DFT results

* InAs (space group F-43m), Si on As's site at the intrinsic stacking fault on (111), charge -1: HSE06 on r2SCAN geometries (VASP) (remark: not checked against measurements; uncertain by about 0.005 eV from the potential step across the fault) dopant segregation energy at the site closest to the fault plane, taken from the side of the polar fault with the lower dopant energy, negative values meaning segregation is favored 0.029 eV, minimum segregation energy over sites near the planar fault, for the side of the polar fault on which the defect has the lower energy, negative if bound to the fault 0.006 eV
* BN (space group F-43m), Si on N's site at the intrinsic stacking fault on (111), charge -1: PBEsol on r2SCAN geometries (remark: not checked against measurements) dopant segregation energy at the site closest to the fault plane, taken from the side of the polar fault with the lower dopant energy, negative values meaning segregation is favored -0.193 eV
* gallium arsenide (GaAs) (space group F-43m, no. 216), substitutional Ge on the Ga site at the (111) intrinsic stacking fault, charge state +1: r2SCAN (VASP) (remark: not checked against measurements; uncertain by about 0.005 eV from the potential step across the fault) dopant segregation energy at the site closest to the fault plane, taken from the side of the polar fault with the lower dopant energy, negative values meaning segregation is favored -0.006 eV
* Cl substituting for one Si atom at a depth of 3.0 Å in Co/Si-terminated CoSi(100): r2SCAN+rVV10 on rescaled rev-vdW-DF2 geometries (remark: the same calculation in rev-vdW-DF2 missed its lab check on pure metals; the slab may have a lower magnetic state; reference state: run without spin, though it may be magnetic) segregation energy relative to the equivalent site 4.4 Å below the surface (negative if this site is favored) -0.39 eV